Simulation summary

r²SCAN predicts that CrN₃Sr (P2₁/m, no. 11) has a volume per atom of 13.7 Å³ per atom.